Calculated properties

With r2SCAN+D3(BJ)-ATM, we obtain for Zn substituting for Ga in GaSi3C3N (Pm) (1 in 4) a net spin moment of the cell of 1 μB and a largest spin moment on one atom of 0.260 μB.
Calculations on an Al atom occupying a Si lattice site in Zr5Si3 (P-31m, no. 162) (1 in every 18 substituted) with HSE yield a substitution energy of 1.33 eV.
With vdW-DF-cx, we obtain for a neutral Ge vacancy (site 3 of 6) in Ge6STe5 (Pm) (24-atom cell) a computed widest gap near the Fermi level of 0.266 eV and a computed gap between filled and empty levels of 0.000 eV.
Calculations on Mg3Y3Ag2Zn (P31m) with r²SCAN yield a density of states within about 0.4 eV of the Fermi level of 0.720 states/eV per atom.